DFT results

formula & space group & case & method & remark & energy difference ΔE with respect to the Imm2 arrangement having 67% dissimilar-atom pairs [meV per atom] \\
\hline
InBiSb₂Te₆ & C2 & ordering with Imm2 symmetry, 42% of pairs unlike & HSE06 hybrid DFT & doubtful: it includes the strain energy of another functional's geometry & -2.565 \\